First-principles data

crystal & space group & theory & highest Gamma-point phonon wavenumber of the calculated cell [1/cm] \\
\hline
RbMgBi & P4/nmm & hybrid DFT (HSE06) & 245.6 \\
GeO & P4/nmm & DFT (LDA) & 564.5 \\